Simulation summary

Q: What does LDA give for a (1 0 0) slab of CuMgP in Pnma, orthorhombic (film thickness 6.5 Å) (remark: doubtful: it includes the strain energy of another functional's geometry)?
A: The surface energy is 1.3 J/m².